First-principles data

Crystal  Case  Method  Remark  Result
adsorbate-free Ir(111)  band of the up-and-down vibration of H bonded to three Ir (one mode per cell) at the reacting site before the step OMe* + H* → MeOH (earlier: MeOH dissociates at a bond to H), 1.0 nm² supercell  rev-vdW-DF2  such values missed their lab check in r2SCAN+rVV10  harmonic wavenumber 1140 cm-1
CH3CHI(ad) on a Rh(111) slab preloaded with 1.9 C5H4Et groups per nm²  1.57 nm² surface supercell  r²SCAN+rVV10//rev-vdW-DF2  the same calculation in rev-vdW-DF2 missed its lab check on clean surfaces; the slab's lower magnetic state isn't used  formation energy (against CH4(g), HI(g) and H2(g)) 0.92 eV